gaseous Ni(O2CH)2, name: bis(formato)nickel
functional: ωB97X-D3(BJ)
remark: a ground state's spin is unsure
minimum center–ligand bond length r(Ni–O): 2.001 Å
center-to-ligand d_max(Ni–O): 2.040 Å
narrowest O–Ni–O angle: 65 °
max. bond angle O-Ni-O: 166 °